Calculated properties

formula, symmetry, case, method, remark, result
Ag2CdGeSe3Te, Cm, "(010) surface, 8.4 Å film", HSE, -, avg. NN distance r_NN 2.485 Å; film thickness (nucleus to nucleus) 8.310 Å; smallest interatomic separation 2.296 Å
α-Mg2C3, -, "Na-on-Mg substitution (NaMg), sublattice concentration 1/16", TM, "doubtful: the moment doesn't fit the electron count, so bands are partly filled on this k-mesh", total spin moment per cell 0.767 μB; max. atomic spin moment m_s 0.059 μB
Pd4Te, P-421c, "(110) surface, 11.4 Å film", HISS, doubtful: it includes the strain energy of another functional's geometry, surface energy 1.2 J/m^2
MgY2GeO6, R-3, "(11-20) surface, 8.1 Å film", HISS, -, computed E_g (direct) 5.834 eV
NaCuF3 (sodium copper fluoride), "Pnma, #62", "(100) facet, 8.3 Å slab", HSE, -, electron affinity (EA) 4.2 eV
MgHfO3 (magnesium hafnium oxide), "R-3, #148", "neutral vacant Mg site (VMg), 70-site supercell", r2SCAN+D3(BJ)-ATM, -, total spin moment per cell 2 μB; max. atomic spin moment m_s 0.388 μB
Mo3PtSe3STe4, "Cm, #8", -, r²SCAN, -, average distance d_avg from S to the 3 nearest atoms 2.391 Å; average distance d_avg from Se to the 3 nearest atoms 2.501 Å
Mg2TaN3 (magnesium tantalum nitride), "C2/c, #15", "Se-on-N substitution (SeN) (next to 3 Mg and 2 Ta), sublattice concentration 1/24", r²SCAN, -, a-axis length 9.624 Å; unit cell dimension b 6.214 Å; c lattice constant 5.741 Å; average nearest-neighbor distance at the 5-coordinate dopant site 2.444 Å; change in average atomic volume 3.234 %
LuTi7Co8, Fd-3m, far pair, rVV10, doubtful, total spin moment per cell 12.86 μB
CdBiS2Cl, C2/m, -, HSE, -, smallest interatomic separation 2.583 Å
MgZn5O6, C2/m, "(100) surface, 6.4 Å film", r²SCAN, -, surface energy 0.9 J/m^2
intermetallic Mo2RhPt, "P4/mmm, #123", "neutral Rh on the Mo site (RhMo), 32-site supercell", r²SCAN, -, mean radial shift ⟨Δr⟩ of the defect's first neighbours (negative if inward) 0.006 Å; maximum displacement of a host atom from its unrelaxed position 0.029 Å
intermetallic Mg4Zn3, "R-3, #148", "Li-on-Mg substitution (LiMg) (next to 8 Mg and 6 Zn), sublattice concentration 1/16", HSE, -, substitutional energy -0.5 eV
Sr3Pd2Al9, Immm, "Sn substituting for Al (4-fold site), 5.56% Sn", HISS, -, "near-Fermi-level density of states (DOS, window half-width ≈ 0.4 eV) 0.309 states/eV per atom"
Pd2TeSe2S, "P21, #4", "(100) facet, 6.1 Å slab", rev-vdW-DF2, -, ionisation energy 4.9 eV
intermetallic WNi2, "P6/mmm, #191", "(10-10) facet, 14.0 Å slab", WC, -, "near-Fermi-level density of states (DOS, window half-width ≈ 0.2 eV) 0.838 states/eV per atom"